At the DFT (r2SCAN) level, a (0 0 1)-oriented surface of TiScSi (space group No. 129) (21.5 Å film) shows a calculated band gap of 0.00 eV. At the hybrid DFT (HSE06) level, the Zn_In defect in InAu2Sr (space group No. 166) (1 in 8) shows a density of states within about 0.4 eV of the Fermi level of 0.387 states/eV per atom. At the optB86b-vdW level, a (1 0 1)-oriented surface of Be2SrN2 (space group No. 140) (8.9 Å film) (remark: doubtful: it includes the strain energy of another functional's geometry) shows a surface energy of 1.47 J/m². At the optB88-vdW level, the Cl_O defect (6-fold site) in NbSr6O8 (space group No. 139) (1 in 16) (remark: doubtful: it includes the strain energy of another functional's geometry) shows a substitution energy of 4.45 eV.